Q: What does r2SCAN, for the best-conducting or the mean polarisation give for Ca2Al3Zr14N19 in P3m1, trigonal (remark: above a zero of ε1 at 0.41 eV that is too damped to count)?
A: The first plasmon energy Ep (best-conducting or mean polarisation) is 14.97 eV.

Q: What does r2SCAN, for the best-conducting or the mean polarisation give for CsBa5Ta4Nb2O18 in P-6m2, hexagonal (remark: above a zero of ε1 at 0.58 eV that is too damped to count)?
A: The first plasmon energy Ep (best-conducting or mean polarisation) is 13.25 eV.

Q: What does r2SCAN, for the best-conducting or the mean polarisation give for Nb3N4 in Pm-3m, cubic?
A: The first plasmon energy Ep (best-conducting or mean polarisation) is 1.69 eV.

Task: estimate the r2SCAN, for the best-conducting or the mean polarisation result for Mg2InGa4 in I4/mmm.
Answer: first plasmon energy Ep (best-conducting or mean polarisation) 13.09 eV

Task: estimate the r2SCAN, for the best-conducting or the mean polarisation result for SrSc4O6 in C2/m.
Answer: first plasmon energy Ep (best-conducting or mean polarisation) 2.34 eV

Task: estimate the r2SCAN, for the best-conducting or the mean polarisation result for Sm2RhAg in Fm-3m (remark: above a zero of ε1 at 1.83 eV that is too damped to count).
Answer: first plasmon energy Ep (best-conducting or mean polarisation) 10.04 eV

Task: estimate the r2SCAN+rVV10, for the best-conducting or the mean polarisation result for Ba3La2Ge2Te4 in R3m, rhombohedral (remark: above a zero of ε1 at 0.65 eV that is too damped to count).
Answer: first plasmon energy Ep (best-conducting or mean polarisation) 10.96 eV

Q: What does r2SCAN, for the best-conducting or the mean polarisation give for Ca5Al6 in Cmmm, orthorhombic?
A: The first plasmon energy Ep (best-conducting or mean polarisation) is 12.22 eV.

Q: What does r2SCAN, for the best-conducting or the mean polarisation give for Y2HfN3 in C2/m, monoclinic?
A: The first plasmon energy Ep (best-conducting or mean polarisation) is 2.10 eV.

Task: estimate the r2SCAN+rVV10, for the best-conducting or the mean polarisation result for niobium dioxide in Pbcn, orthorhombic (remark: above a zero of ε1 at 0.84 eV that is too damped to count).
Answer: first plasmon energy Ep (best-conducting or mean polarisation) 2.64 eV

Q: What does r2SCAN+rVV10, for the best-conducting or the mean polarisation give for Sc15Os5C19 in Cm (wavelength: 633, thickness: 10) (remark: above a zero of ε1 at 0.76 eV that is too damped to count)?
A: The first plasmon energy Ep (best-conducting or mean polarisation) is 22.38 eV.

Task: estimate the r2SCAN, for the best-conducting or the mean polarisation result for ZnSc8Ti9N18 in P4/mmm.
Answer: first plasmon energy Ep (best-conducting or mean polarisation) 1.64 eV

Q: What does r2SCAN+rVV10, for the best-conducting or the mean polarisation give for Sn3Ta2O6 in P63/mcm, hexagonal?
A: The first plasmon energy Ep (best-conducting or mean polarisation) is 4.19 eV.

Q: What does r2SCAN, for the best-conducting or the mean polarisation give for Cu21OTe16 in Pm, monoclinic (wavelength: 633, thickness: 10)?
A: The first plasmon energy Ep (best-conducting or mean polarisation) is 1.94 eV.

Q: What does r2SCAN, for the best-conducting or the mean polarisation give for Ti4TaN4 in I4/m, tetragonal (remark: above a zero of ε1 at 4.14 eV that is too damped to count)?
A: The first plasmon energy Ep (best-conducting or mean polarisation) is 15.91 eV.

Task: estimate the r2SCAN, for the best-conducting or the mean polarisation result for BaLa4O6 in C2/m, monoclinic.
Answer: first plasmon energy Ep (best-conducting or mean polarisation) 1.94 eV

Q: What does r2SCAN, for the best-conducting or the mean polarisation give for Li3MgHf8Zr4N16 in P4/mmm, tetragonal?
A: The first plasmon energy Ep (best-conducting or mean polarisation) is 2.07 eV.

Task: estimate the r2SCAN+rVV10, for the best-conducting or the mean polarisation result for Th2SCl2 in R-3m (remark: above a zero of ε1 at 2.45 eV that is too damped to count).
Answer: first plasmon energy Ep (best-conducting or mean polarisation) 8.68 eV

Q: What does r2SCAN, for the best-conducting or the mean polarisation give for Nb3W2Mo4 in P-3m1 (remark: above a zero of ε1 at 2.28 eV that is too damped to count)?
A: The first plasmon energy Ep (best-conducting or mean polarisation) is 10.97 eV.

Task: estimate the r2SCAN, for the best-conducting or the mean polarisation result for MgSn6O12 in R-3.
Answer: first plasmon energy Ep (best-conducting or mean polarisation) 1.83 eV

Q: What does r2SCAN, for the best-conducting or the mean polarisation give for Mg12GaP3N4 in P4/mmm?
A: The first plasmon energy Ep (best-conducting or mean polarisation) is 0.95 eV.

Q: What does r2SCAN, for the best-conducting or the mean polarisation give for Na3AuB3H3 in Im-3, cubic (remark: above a zero of ε1 at 0.34 eV that is too damped to count)?
A: The first plasmon energy Ep (best-conducting or mean polarisation) is 2.37 eV.

Task: estimate the r2SCAN, for the best-conducting or the mean polarisation result for Cu15Zn8GeS24 in P3m1 (wavelength: 555, thickness: 200).
Answer: first plasmon energy Ep (best-conducting or mean polarisation) 1.94 eV

Task: estimate the r2SCAN, for the best-conducting or the mean polarisation result for Na5Li2Te2 in P4/nmm, tetragonal.
Answer: first plasmon energy Ep (best-conducting or mean polarisation) 1.95 eV